TaMo2O6 (space group P42nm, tetragonal) was studied in r2SCAN+DMFT at 600 K, paramagnetic, where its max. local √⟨m_z²⟩ (DMFT) equals 2.87 μB and its largest screened local moment along one axis from paramagnetic DMFT equals 2.67 μB. ZrNb2O5 (space group I-4m2, tetragonal) was studied in r²SCAN, where its E_form equals -2.94 eV atom⁻¹.